Computed values

PBEsol run on Nb2WMoS6Se2, ultrathin sheet, biaxial strain ε∥ = -0.75% (remark: doubtful) finished: WF = 5.9 eV